According to r²SCAN, Rh6SiB2 in Immm has a reflectance at 450 nm of 58 %, a reflectance at 550 nm of 57 %, a reflectance at 633 nm of 57 % and a reflectance at 650 nm of 57 %.

According to r²SCAN+rVV10, tetragonal Ba2NiSbN in P4/mmm, tetragonal has a reflectance at 450 nm of 35 %, a reflectance at 550 nm of 38 %, a reflectance at 633 nm of 43 % and a reflectance at 650 nm of 44 %.